Simulation summary

| compound | space group | case | method | workfunction [eV] |
|---|---|---|---|---|
| orthorhombic VAl | Cmmm | (100) facet | DFT-r2SCAN | 4.0 |
| rhombohedral Bi₃Se₂ | R3̄m | (011̄5) facet | r2SCAN+rVV10 | 4.2 |
| tetragonal ThPt₂Si₂ | P4/nmm | (112) facet | DFT-r2SCAN | 4.0 |
| orthorhombic Hf₃Ag₄Ga₄ | Immm | (001) facet | DFT-r2SCAN | 4.3 |
| orthorhombic Ca₂GdO₃ | Immm | (103) facet | r2SCAN+rVV10 | 3.4 |
| tetragonal Fe₅AlSi₄ | P4/mmm | (105) facet, no spin | DFT-r2SCAN | 4.9 |
| orthorhombic Zr₂Zn₃Ga | Fmmm | (101) facet | DFT-r2SCAN | 3.8 |
| Pd5SnSi | P4/mmm | (101) surface | DFT-r2SCAN | 4.5 |
| monoclinic AuSbTe | C2/m | (101) facet | r2SCAN+rVV10 | 4.8 |
| Hf4SiN3 | P63/mmc | (10-12) surface | DFT-r2SCAN | 3.4 |
| monoclinic Y₃Pd₄Al₇ | C2/m | (203̄) facet | r2SCAN+rVV10 | 3.8 |
| tetragonal CaAl₂Ge₂ | I4/mmm | (103) facet | DFT-r2SCAN | 3.9 |
| hexagonal KMo₃Te₃ | P6₃/m | (123̄0) facet | r2SCAN+rVV10 | 3.7 |
| Ba2BiF2 | I4/mmm | (100) surface | DFT-r2SCAN | 2.2 |
| orthorhombic CoAl₄ | Imma | (011) facet, no spin | DFT-r2SCAN | 3.8 |
| monoclinic Pr₃P₂ | C2/m | (131) facet | r2SCAN+D4 | 3.0 |
| orthorhombic TiVP | Pnma | (210) facet | DFT-r2SCAN | 4.2 |
| orthorhombic Mn₅FeCo₆ | Cmmm | (100) facet | DFT-r2SCAN | 4.4 |
| rhombohedral Nb₄Re | R3̄m | (101̄4) facet | DFT-r2SCAN | 3.9 |
| Ta2W5 | R-3m | (10-17) surface | DFT-r2SCAN | 4.8 |
| Ti5VRh6 | Immm | (100) surface | DFT (LDA) | 4.6 |
| tetragonal Mg₃Au₂Hg | P4/mmm | (001) facet | DFT-r2SCAN | 4.1 |
| hexagonal LaNiSb | P6₃/mmc | (101̄1) facet, no spin | DFT-r2SCAN | 3.2 |
| tetragonal Ti₄ZnBi₂ | I4/mcm | (110) facet | r2SCAN+rVV10 | 4.7 |